Calculated properties

- formation of the [Rh(OH)4(H2O)2]⁻ anion by H⁺ release from aqueous [Rh(OH)3(H2O)3]: PBE0-D3(BJ)/SMD//B3LYP-D4 with no outer waters and a literature proton hydration energy (remark: the same calculation in ωB97M-V/SMD missed its lab check; the method's mean absolute error on like measurements is 4.1 log units) ionisation constant pKa at 25 °C 12.6